First-principles data

PBEsol with spin-orbit coupling, self-consistent gives MnOsIrGa (F-43m) a magnetic anisotropy constant K (PBEsol, self-consistent) of 12.41 MJ/m³ and an E$_{MCA}$ per magnetic atom (self-consistent PBEsol+SOC) of 4.217 meV.